{"compound": "CdMgSSe", "space_group": "P3m1", "system": "+3% (0001) biaxial strain", "method": "M05-2X", "calculated band gap [eV]": 4.53}
{"compound": "C3Nb3Zr", "space_group": "R3m", "system": "4.5 GPa", "method": "r2SCAN", "calculated band gap [eV]": 0.00}
{"compound": "Cd2Li2PSb", "space_group": "R3m", "method": "HSE06", "calculated band gap [eV]": 0.40}
{"compound": "Na2Li2CaP2", "space_group": "R-3m", "method": "DD-RSH-CAM+SOC", "calculated band gap [eV]": 2.14}
{"compound": "In4AlAsP4", "space_group": "R3m", "method": "HSE06", "calculated band gap [eV]": 1.28}
{"compound": "AuLi", "space_group": "I4_1/amd", "method": "PBEsol", "calculated band gap [eV]": 0.00}
{"compound": "GaInLa2O6", "space_group": "R-3", "method": "PBE0", "calculated band gap [eV]": 5.76}
{"compound": "Ca3S8SnSr3", "space_group": "R-3m", "method": "r2SCAN+rVV10", "calculated band gap [eV]": 1.44}